Computed values

Calculations on CaNiSi [P2₁3, #198] with r²SCAN yield a shortest Ni–Si distance of 2.20 Å and a shortest Ca–Ni distance of 2.93 Å. With r2SCAN+U, we obtain for Pb₂Mo(PO₄)(P₂O₇) [P2₁/c, #14] a shortest P–O distance of 1.51 Å, a shortest Mo–O distance of 2.09 Å and a shortest Pb–O distance of 2.38 Å. With r2SCAN+rVV10, we obtain for Ba₂Rh₃Bi₄ [Fmmm, #69] a shortest Rh–Bi distance of 2.71 Å and a shortest Ba–Bi distance of 3.59 Å. With r²SCAN, we obtain for AcAuSi [P63/mmc] a shortest Au–Si distance of 2.57 Å and a shortest Ac–Au distance of 3.39 Å. With r2SCAN+U, we obtain for Ba₂AmWO₆ [C2/m, #12] a shortest W–O distance of 1.92 Å, a shortest Am–O distance of 2.27 Å and a shortest Ba–O distance of 2.79 Å. With r²SCAN, we obtain for Na₄WO₂N₂ [P1̄, #2] a shortest W–N distance of 1.81 Å, a shortest W–O distance of 1.87 Å, a shortest Na–O distance of 2.29 Å and a shortest Na–N distance of 2.38 Å. With r²SCAN, we obtain for Hf6ZnGa [P4/mmm] a shortest Hf–Ga distance of 3.03 Å, a nearest-neighbour spacing d(Hf–Hf) of 3.03 Å and a shortest Hf–Zn distance of 3.03 Å. Calculations on CsKCd₂F₆ [P4/mmm, #123] with r²SCAN yield a shortest Cd–F distance of 2.19 Å, a shortest K–F distance of 3.06 Å and a shortest Cs–F distance of 3.13 Å. Calculations on BaPb3Te4 [Cmmm] with r2SCAN+rVV10 yield a shortest Pb–Te distance of 3.23 Å and a shortest Ba–Te distance of 3.40 Å. With r²SCAN, we obtain for Mo₉Ni₇P₆ [P1̄, #2] a shortest Ni–P distance of 2.17 Å and a shortest Mo–P distance of 2.43 Å. With r²SCAN, we obtain for La₄Cu₂N [C2/m, #12] a shortest La–N distance of 2.57 Å and a nearest-neighbour spacing d(Cu–Cu) of 2.64 Å. With r2SCAN+rVV10, we obtain for Sn4Se5S [C2/m] a shortest Sn–Se distance of 2.71 Å and a shortest Sn–S distance of 2.83 Å.